Computed values

Within r2SCAN+rVV10 shifted to the HSE06 gap, Na3InCl6 (P-31c) is found to have a refractive index at 589 nm (across c) of 1.68 and a refractive index at 589 nm (along c) of 1.69.